First-principles data

According to r²SCAN+rVV10, the etch step (*Ge)Ge(OH)3 + HF(g) → *GeH + GeF(OH)3(g) (HF breaking the last Ge-Ge back bond; once the site has reacted with 2 H2O) on slab of Ge(111) whose top-layer atoms are each capped with one H (in-plane cell area of 1.25 nm²) has an outward dipole moment of the cell at the TS relative to the unreacted surface of -0.18 e Å, a Hirshfeld charge on the reacting F atom at the transition state of -0.21 e and a Hirshfeld charge on the reacting H atom at the transition state of 0.01 e.